Simulation summary

crystal; symmetry; method; modulus of rigidity [GPa]; Young's modulus [GPa]
C2LaLiN4; P2_1/m; r²SCAN; 28; 75
NiZnBi; F-43m; r²SCAN; 34; 91
AlCZr2 MAX phase; -; r²SCAN; 98; 235
6H-Ba3Ir2LiO9; -; r²SCAN; 40; 104
delafossite CuO2Pr; -; r²SCAN; 27; 76
O8SnTi3; P2; r²SCAN; 92; 242
Li7Mg5; C2/m; r²SCAN+rVV10; 14; 36
Y2FeCrO6; P21/c; r²SCAN; 95; 247
La3Te4; I-43d; r²SCAN; 22; 58
CdC2N4H8S2Br2; Pnma; r²SCAN+rVV10; 8; 21
spinel zinc chromite; -; r²SCAN; 76; 203
Y2PtSi; Amm2; r²SCAN; 43; 112
Cu16Hg7IrS8Si8Te24; Cm; r²SCAN+rVV10; 24; 64
GaLi2Ni; F-43m; r²SCAN; 40; 101
BeGa2GeN4; I-42m; r²SCAN; 129; 317
ilmenite-type zinc metagermanate; -; r²SCAN; 63; 170
Ho2Sb4Zn; P-4m2; r²SCAN+rVV10; 34; 88
C3Ta2Zr; Immm; r²SCAN; 215; 521
SrAu2O4; I41/a; r²SCAN; 45; 119
NaV2O4; Pnma; r²SCAN; 87; 223
Al2MnRh; I4/mmm; r²SCAN; 70; 181
Rb2Ba6Sb5HO; I4/mcm; r²SCAN+rVV10; 17; 42
BiPd6Zr; Fm-3m; r²SCAN; 55; 147
Co4MgO36P12; P1; r²SCAN; 44; 111